Computed values

crystal, space group, system, method, remark, migration barrier (along [001]) [eV], upper bound on the migration barrier (within the (010) plane) [eV], upper bound on the migration barrier (in all three dimensions) [eV], top of the highest hop in which the guest moves (above the lowest guest-vacancy pair) [eV]
orthorhombic TiSi₂, "Cmcm, No. 63", "Pd diffusing by the vacancy mechanism, replacing titanium, paired with a titanium vacancy, with a < c < b", DFT-r2SCAN, not checked against measurements; activation energies built on it missed their lab check, 4.18, 4.79, 6.01, 4.18